{"formula": "Hf4ZrC5", "sg": "I4/m", "xc": "r2SCAN meta-GGA", "net magnetization [μ_B/atom]": 0.00}